We ran r²SCAN+rVV10 on the reaction RuCp2 → Ru(C5H5)* + C5H5* (dissociative adsorption) on clean (110) surface of Mo (1.12 nm² slab cell) and found that its Bader charge of reacting Ru (TS) is -0.05 e.